First-principles data

r²SCAN gives the (110) Sc3VRu4 surface [P4/mmm, No. 123] (film thickness 10.9 Å) a calculated band-gap energy of 0.00 eV.

LDA gives Pd substituting for Ir in Y2IrRh [Fm-3m] (1 in 8) a mean density of states in a window of roughly ±0.4 eV centred on E_F of 0.437 states/eV per atom.